compound  case  theory  remark  binding energy versus interstitial F 6.3 Å into amorphous InGaZnO4, positive if bound, p-type limit with E_F at the a-InGaZnO4 VBM [eV]
substitutional Sn on an Ga site with added F near the amorphous Al2O3/amorphous InGaZnO4 interface  at a depth of 6.9 Å in amorphous InGaZnO4 from interface 1  DFT (r2SCAN)  one site in one model; includes a wider rearrangement of the stack; not checked against measurements  0.14